Task: estimate the DD-PBE0 on HSE06 geometries result for Be on C's site next to interstitial C in C in Fd-3m (charge -1, spin 1/2, about C1 symmetry, nucleus: C with 3 C at 1.51 to 1.53 Å and 1 Be at 1.65 Å, 2.25 Å from the atom with the most spin) (remark: this charge is never the stable one).
Answer: carbon-13 contact hyperfine coupling 54.1 MHz, b(¹³C) (where A∥ = a + 2b) 6.80 MHz and net spin within the atom's Voronoi cell 0.060 electrons

Q: What does r²SCAN on HSE06 geometries give for the Sc-Sc pair (Sc_Si–Sc_Si) in 4H-SiC in No. 186 (4H polytype, charge -1, spin 1/2, on the quasi-cubic site of Si and the quasi-cubic site of Si, about C1 symmetry, nucleus: C with 4 Si at 1.89 to 1.92 Å, 3.04 Å from the atom with the most spin) (remark: in a test radical the isotropic part was over 25% off the all-electron value)?
A: The carbon-13 contact hyperfine coupling is 7.76 MHz and the b(¹³C) (where A∥ = a + 2b) is 4.56 MHz.